Computed values

hexagonal TlVI3 (space group #194) by r2SCAN+U+rVV10 → net magnetic moment μ 0.00 μB/atom